Calculations on a Ga atom (neighbours O at 1.82, 1.84 and 1.87 Å; H at 1.59 Å; nearest metal In at 2.87 Å; 1.59 Å from the defect) at an O vacancy holding one H (charge -1; as H on metal; the missing O was bonded to 1 In, 2 Ga and 1 Zn; nearest metals Ga at 1.8 Å, Ga at 2.1 Å, In at 2.3 Å, Zn at 2.4 Å and In at 3.7 Å) in glassy InGaZnO4 with HSE06 on r2SCAN geometries (remark: such values missed their lab check; a learned potential made the glass; metals trap two of the electrons, and in HSE06 such forms are almost never as stable as charge +1) yield a quadrupole interaction constant C_Q of the ⁷¹Ga nucleus of 17.0 MHz and an asymmetry parameter of the nuclear quadrupole interaction of 0.63.